Calculated properties

| crystal | symmetry | system | functional | remark | result | experiment |
|---|---|---|---|---|---|---|
| cubic V2ZnO4 | Fd-3m, No. 227 | - | PET-OMat-S (machine-learned potential) | not the ground state; without LO-TO splitting | highest Γ-point phonon frequency 635 cm^-1 | - |
| cubic PtNi3Ti4Ge4 | P-43m, No. 215 | - | DFT (LDA) | - | electron effective mass m* 0.79 m_e | - |
| monoclinic ScYLi2Se3S | Pm, No. 6 | - | DFT (r2SCAN) | - | static dielectric constant κ 21.3 | - |
| tetragonal Ir2Mo5Nb | P-4m2, No. 115 | - | DFT (PBEsol) | without LO-TO splitting | highest Γ-point phonon frequency 322 cm^-1 | - |
| tetragonal NiTa8Si3 | P422, No. 89 | - | MACE-MPA-0 (machine-learned potential) | - | V/N 16.0 Å^3/atom | - |
| R-Nb2O5 | C2/m, No. 12 | [010]–[001] shear strain: +1.8% | DFT (PBEsol) | - | lowest Γ-point phonon frequency excluding acoustic modes (imaginary reported as negative) 118.7 cm^-1; orientationally averaged electronic relative permittivity εr,∞ 5.249; n∞ (orientational average) 2.291 | unstrained Nb2O5 (B, C2/c): refractive index = 2.64 (at 632.8 nm) |
| monoclinic KRbAs2F8 | C2, No. 5 | - | DFT (PBEsol) | - | lowest Γ-point phonon frequency excluding acoustic modes (imaginary reported as negative) 33.90 cm^-1; orientationally averaged electronic relative permittivity εr,∞ 2.216; n∞ (orientational average) 1.489 | - |
| rhombohedral AlGa3As3Sb | R3m, No. 160 | - | DFT (r2SCAN) | doubtful | lattice thermal conductivity parallel to c (300 K) 18.50 W/(m·K) | - |
| Be2Zn3Se4Te | Imm2 | - | DFT (PBEsol) | - | arithmetic mean of the Voigt and Reuss shear moduli 34.18 GPa; polycrystalline Young's modulus (Hill) 87.54 GPa; Poisson's ratio (Voigt–Reuss–Hill average) 0.281; longitudinal wave velocity of the polycrystalline aggregate 4.658 km s⁻¹; speed of sound (shear waves, polycrystal) 2.571 km s⁻¹ | - |
| tetragonal CrMgPb2O6 | I4/m, No. 87 | - | DFT (PBEsol) | - | density 8.435 g cm⁻³; avg. NN distance rNN 1.995 Å; lattice parameter a 5.409 Å; c-axis lattice parameter 7.897 Å; average distance from the Pb site to its 12 nearest neighbors 2.744 Å | - |
| monoclinic Sn2BaRb2Te4 | C2/m, No. 12 | - | DD-RSH-CAM | - | calculated lowest direct bandgap 1.315 eV | - |
| Cs2Li4BrCl5 | I-42m | - | DFT (PBEsol) | - | V/N 25.3 Å^3/atom | - |